Calculated properties

formula & space group & method & net moment μ_net with unconstrained spin directions [μB per formula unit] \\
\hline
Mn3WO6 & R-3 & r²SCAN+U, by a search for non-collinear orders & 0.00 \\
tetragonal spinel Mn3O4 & - & r²SCAN+U, by a search for non-collinear orders & 0.00 \\
LiCoMnO4 & Imma & r²SCAN, by a search for non-collinear orders & 0.00 \\
MgNi4O8 & R-3m & r²SCAN+U, by a search for non-collinear orders & 0.00 \\
mullite-type Bi2Fe4O9 & - & r²SCAN+U, by a search for non-collinear orders & 0.00 \\
Ca2Ru2O7 & Fd-3m & r²SCAN, by a search for non-collinear orders & 0.00 \\
Y2Ir2O7 & Fd-3m & r²SCAN, by a search for non-collinear orders & 2.00 \\